{"compound": "Ga2GeS", "space_group": "I-42d", "method": "r2SCAN", "remark": "no self-trapped carrier was found", "EST (hole) [eV]": 0.00}
{"compound": "BaMg6Si2", "space_group": "C2/m", "system": "(10-1) surface", "method": "r2SCAN", "WF [eV]": 3.22}
{"compound": "Ga16In15RuSb32", "space_group": "C2", "method": "r²SCAN+rVV10", "remark": "the magnetic order is undecided", "net spin moment [μ_B/atom]": 0.00}
{"compound": "B19 MoRh", "method": "r2SCAN", "net spin moment [μ_B/atom]": 0.00}
{"compound": "S4Sb2Si", "space_group": "R-3m", "method": "HSE06+D3", "calculated energy gap [eV]": 0.42}
{"compound": "Ag3InBi2", "space_group": "Cmcm", "method": "r²SCAN+rVV10", "formation energy from the elements [eV atom⁻¹]": 0.07}
{"compound": "Ta2SiAs3", "space_group": "P-4m2", "method": "r2SCAN", "formation energy from the elements [eV atom⁻¹]": -0.40}
{"compound": "Ge2NiZr (101)", "space_group": "P4/nmm", "method": "r2SCAN", "surface energy [J/m2]": 1.60}
{"compound": "C15 CaPd2 (331)", "method": "r2SCAN", "surface energy [J/m2]": 1.24}
{"compound": "GdCuO3", "space_group": "R-3c", "method": "r²SCAN+U", "mean atomic volume [Å³/atom]": 10.9}
{"compound": "EuAu2Hg", "space_group": "Cmcm", "system": "(100) surface", "method": "r2SCAN", "WF [eV]": 4.36}
{"compound": "GdICl2", "space_group": "P21/m", "method": "r2SCAN", "mean atomic volume [Å³/atom]": 30.1}
{"compound": "Lu11HfSb3SiO28", "space_group": "C2/m", "system": "(30-1) surface", "method": "r2SCAN", "ionization energy [eV]": 6.01}
{"compound": "In2Mg3Sc3", "space_group": "R3m", "method": "r²SCAN+rVV10", "remark": "51% if the elements aren't told apart", "area fraction of the dominant facet family in the Wulff shape [%]": 27}
{"compound": "CuEuGdO4 (101)", "space_group": "I4mm", "method": "r²SCAN+U+rVV10", "surface energy [J/m2]": 1.41}
{"compound": "BeCdGe2P4", "space_group": "I-42m", "method": "r2SCAN", "shear modulus μ [GPa]": 52, "E [GPa]": 129}
{"compound": "Mg2Ir5SiB2", "space_group": "P4/mbm", "system": "(310) surface", "method": "r2SCAN", "surface energy [J/m2]": 2.34}
{"compound": "BaAg2GeS4", "space_group": "I-42m", "method": "r²SCAN+rVV10", "crystal density [g/cm^3]": 4.95, "energy relative to competing phases [meV/atom]": -31, "cohesive energy Ec [eV atom⁻¹]": 4.04, "measured": "density = 4.93 g/cm³ (tetragonal, calculated from X-ray cell)"}
{"compound": "O4SbSc", "space_group": "C2/c", "method": "HSE06 (on a learned potential's structures, which DFT didn't relax again where its forces were small, with any size correction from that potential's own relaxations, and in HSE06's lattice)", "lowest barrier to long-range interstitial Cu migration with the HSE06 hybrid functional [eV]": 1.25}
{"compound": "Co3Ge2Mn (01-12)", "space_group": "P-3m1", "method": "r2SCAN", "surface energy [J/m2]": 1.59}
{"compound": "Be2MgN2", "space_group": "P-3m1", "method": "r2SCAN", "net spin moment [μ_B/atom]": 0.00}
{"compound": "Pb2Rb2Te3 (100)", "space_group": "I2_13", "method": "r²SCAN+rVV10", "H2O adsorption energy with the functional used in this calculation [eV]": -0.73}
{"compound": "BaP3Pt2", "space_group": "P2_1/c", "method": "HSE06", "calculated direct band gap [eV]": 0.87, "bandgap calculated with spin–orbit coupling (SOC) [eV]": 0.46}
{"compound": "Ag2GeHgSe3Te (111)", "space_group": "Cm", "method": "r2SCAN", "surface energy [J/m2]": 0.26}